{"compound": "Co3Se4O10Cl2", "space_group": "C2/m", "system": "Li at the Co position (site 1 of 2), on 1 of 6 sublattice sites", "method": "GGA-PBEsol", "total spin moment per cell [Bohr magnetons]": 16, "maximum site-projected spin moment [Bohr magnetons]": 2.587}
{"compound": "Na4CdAs2 (sodium cadmium arsenide)", "space_group": "R-3m", "system": "neutral Na vacancy (10-fold site), 28-atom supercell", "method": "GGA-PBEsol", "remark": "doubtful", "total spin moment per cell [Bohr magnetons]": 0.139, "maximum site-projected spin moment [Bohr magnetons]": 0.011}
{"compound": "Na4FeO3 (sodium iron oxide)", "space_group": "Cc", "system": "neutral O vacancy (site 1 of 3), 32-atom supercell", "method": "r²SCAN", "total spin moment per cell [Bohr magnetons]": 16, "maximum site-projected spin moment [Bohr magnetons]": 3.328}
{"compound": "Li6S2Se", "space_group": "C2/m", "system": "As at the S position, on 1 of 8 sublattice sites", "method": "GGA-PBEsol", "total spin moment per cell [Bohr magnetons]": 0.999, "maximum site-projected spin moment [Bohr magnetons]": 0.294}